[PBE+D3(BJ)] ScCl3 (space group R-3, rhombohedral), freestanding sheet, thickness 1 layer: electron effective mass m* = 2.23 m_0
[r²SCAN+rVV10] AgBP2S6 (space group C2): electron effective mass m* = 0.80 m_0
[DFT-PBE] In2CdMg2SiO8 (space group Cm, monoclinic): electron effective mass m* = 0.26 m_0
[DFT-PBE] ZrHfPb2S6 (space group Pmc21, orthorhombic): electron effective mass m* = 0.67 m_0
[DFT-r2SCAN] Sn4Pt3PdTi4 (space group P-43m, cubic): electron effective mass m* = 1.26 m_0
[DFT-PBE] Sr2HfZrS2O4 (space group I4/m): electron effective mass m* = 0.58 m_0
[DFT-PBE] NbTaP2O10 (space group P4mm, tetragonal): electron effective mass m* = 1.64 m_0
[rev-vdW-DF2] MgP2SnS6 (space group C2, monoclinic), freestanding sheet, 2-layer slab: electron effective mass m* = 0.68 m_0
[DFT (LDA)] Mo3Se2STe3, sheet (remark: doubtful): electron effective mass m* = 0.64 m_0
[r²SCAN+rVV10] CrOCl (space group Pmmn, orthorhombic): electron effective mass m* = 1.55 m_0
[DFT-PBE] Cu4SrBaO4 (space group I-4m2, tetragonal): electron effective mass m* = 0.39 m_0
[DFT (LDA)] Zn6P3I2Br (space group P31m): electron effective mass m* = 0.18 m_0